| crystal | space group | case | theory | remark | lowest principal value of the saddle's elastic dipole less the ground state's orientation average (positive if it expands the crystal) [eV] | middle principal value of the saddle's elastic dipole less the ground state's orientation average (positive if it expands the crystal) [eV] | highest principal value of the saddle's elastic dipole less the ground state's orientation average (positive if it expands the crystal) [eV] |
|---|---|---|---|---|---|---|---|
| θ-TaN | P-6m2 | Cr migration by the vacancy mechanism, path: the lowest for long-range travel within one plane, on Ta's site, paired with a vacancy of Ta | PBEsol | not checked against measurements | -1.6 | 4.8 | 17.6 |
| cubic diamond (carbon) | - | vacancy-assisted diffusion of substitutional Sb on C sites, path: the lowest for long-range travel, charge -1 | HSE06 | depends on the cell's size; the same calculation in r2SCAN missed its lab check | -29.3 | 29.5 | 50.3 |
| CaF2 | Fm-3m | Sn migration by the interstitial mechanism, path: the lowest for long-range travel, charge 0 | r²SCAN | depends on the cell's size; a rival form or path lies close; not checked against measurements | -5.6 | 0.7 | 16.1 |
| cubic boron monoarsenide | - | Hf interstitial migration, path: the lowest for long-range travel, charge +2 | HSE06 | not checked against measurements | -20.1 | -1.9 | 30.2 |
| rock-salt TaC | Fm-3m | In migration by the vacancy mechanism, path: the lowest for long-range travel, on Ta's site, paired with a vacancy of Ta | r²SCAN | a rival form or path lies close; not checked against measurements | 6.4 | 9.0 | 33.5 |
| monoclinic ZrO2 | P21/c | Ta migration by the interstitial mechanism, path: the lowest for long-range travel along one line, charge +2 | r²SCAN | a rival form or path lies close; the supercell may bias an open shell's anisotropy; not checked against measurements | -9.3 | 5.6 | 17.5 |
| cubic yttrium sesquioxide | - | vacancy-assisted diffusion of substitutional Fe on Y sites, path: the lowest for long-range travel, charge -3 | r²SCAN | a rival form or path lies close; the supercell may bias an open shell's anisotropy; not checked against measurements | -12.2 | -3.9 | 7.6 |
| zinc-blende ZnS | F-43m, #216 | vacancy-assisted diffusion of substitutional Be on Zn sites, path: the lowest for long-range travel, charge -2 | HSE06 | not checked against measurements | 0.2 | 2.0 | 6.3 |
| cubic Sc2O3 | Ia-3 | As migration by the interstitial mechanism, path: the lowest for long-range travel, charge -1 | r²SCAN | not checked against measurements | -4.8 | 5.6 | 12.7 |
| ZB gallium monoarsenide | - | vacancy-assisted diffusion of substitutional Zn on Ga sites, path: the lowest for long-range travel, charge -4 | PBEsol | the pair may not be bound; a rival form or path lies close; the same calculation in r2SCAN missed its lab check | -4.0 | 0.5 | 4.3 |
| zinc-blende indium monophosphide | - | Al interstitial migration, path: the lowest for long-range travel, charge +1 | PBEsol | a rival form or path lies close; the same calculation in r2SCAN missed its lab check | -5.3 | -5.3 | 3.4 |
| 3C-carborundum | F-43m, #216 | vacancy-assisted diffusion of substitutional S on Si sites, path: the lowest for long-range travel, charge 0 | r²SCAN | not checked against measurements | -11.0 | 0.5 | 15.9 |
| ZrSiO4 | I41/amd | Mn migration by the interstitial mechanism, path: the lowest for long-range travel along one line, charge 0 | PBEsol | not a true saddle in this method; the supercell may bias an open shell's anisotropy; an unconfirmed saddle; not checked against measurements | -4.0 | 0.5 | 2.0 |
| zinc-blende ZnSe | - | F interstitial migration, path: the lowest for long-range travel, charge -1 | HSE06 | not checked against measurements | -3.8 | -2.4 | 4.8 |
| MgO | Fm-3m | F migration by the vacancy mechanism, path: the lowest for long-range travel, on O's site, paired with a vacancy of O, charge +3 | PBEsol | the pair may not be bound; not checked against measurements | -1.5 | 5.8 | 13.3 |
| theta-aluminum(III) oxide | - | Cr interstitial migration, path: the lowest for long-range travel along one line, charge 0 | PBEsol | a rival form or path lies close; the supercell may bias an open shell's anisotropy; not checked against measurements | -1.6 | -0.4 | 1.3 |